First-principles data

r2SCAN with spin-orbit coupling, by independent particles and with the shift to G0W0's gap, at long wavelengths gives CaBi2MgCdI2Br10 (C2) (gap: G0W0, wavelength: 589, thickness: 500) an index of refraction n(λ → ∞) at the independent-particle level with spin-orbit effects of 2.06 and an independent-particle birefringence in the long-wavelength limit including SOC of 0.107.
r2SCAN with spin-orbit coupling, by independent particles and with the shift to HSE06's gap, at long wavelengths gives Cs4Ni2Te5S (P1) (gap: HSE06, wavelength: 589, thickness: 500) an index of refraction n(λ → ∞) at the independent-particle level with spin-orbit effects of 2.67 and an independent-particle birefringence in the long-wavelength limit including SOC of 1.21.
r2SCAN with spin-orbit coupling, by independent particles and with the shift to HSE06's gap, at long wavelengths predicts that Bi6MoO9Cl6 (C2/m) (gap: HSE06, wavelength: 589, thickness: 500) has an index of refraction n(λ → ∞) at the independent-particle level with spin-orbit effects of 2.36 and an independent-particle birefringence in the long-wavelength limit including SOC of 0.113.